Simulation summary

Compound & System & Functional & Remark & net QTAIM charge per unit area of the lower TaN [e/nm²] & net charge per unit area of the upper NiSi from Bader analysis [e/nm²] \\
\hline
N-terminated rock-salt TaN(111) / MnP-type NiSi(010) junction & bottom-to-top order, 10:3 surface-cell match, maximum strain 1.7%, 7° twist between close-packed rows of successive crystals & r2SCAN & an idealized interface; a layer is distorted or partly rebuilt & -4.1 & 4.1 \\